First-principles data

When the (311) surface of CdIn2Se2S2 (space group F-43m) is calculated with r2SCAN+rVV10, the specific surface energy is 0.57 J/m².

When a Cu4Ba3As4(310) slab (space group Immm, No. 71) is calculated with r2SCAN, the specific surface energy is 0.45 J/m².

We ran r2SCAN on a V2CuTe4(103) slab (space group C2/m, No. 12) and found that its specific surface energy is 0.36 J/m².

When a Mo8W2Nb(100) slab (space group C2/m, No. 12) is calculated with r2SCAN, the specific surface energy is 3.43 J/m².